Computed values

Compound	Space group	Functional	Remark	Energy relative to the lonsdaleite structure [meV/atom]
R8 germanium	R3̄, rhombohedral	SCAN	doubtful: it includes the strain energy of another functional's geometry	152.1
R8 elemental silicon	R3̄, rhombohedral	revPBE	doubtful: it includes the strain energy of another functional's geometry	161.6